{"formula": "LiZrIrGe", "sg": "F-43m, cubic", "xc": "vdW-DF-C09", "calculated smallest valence-to-conduction band gap at the same k-point [eV]": 2.036}
{"formula": "HfZr2SnO8", "sg": "P-42m, tetragonal", "xc": "HSE06+BSE", "EB of the lowest-lying direct exciton [eV]": 0.452, "photon energy of the first optically allowed exciton resonance [eV]": 5.182, "refractive index at λ = 589 nm from the Bethe–Salpeter equation": 2.283}
{"formula": "Ga3Al4As7", "sg": "R3m, rhombohedral", "xc": "PET-MAD-S 1.6+D3(BJ) (machine-learned potential)", "mean atomic volume [Å^3/atom]": 23}
{"formula": "InSnSb", "sg": "P63mc, hexagonal", "case": "-2.4% [0001] uniaxial strain", "xc": "HSE", "mean atomic volume [Å^3/atom]": 30}